Q: What does PBE+D3(BJ) give for a film with its surfaces parallel to the (110) planes of Na2HgO2 (thickness t ≈ 7 Å)?
A: The ionization potential is 4.78 eV.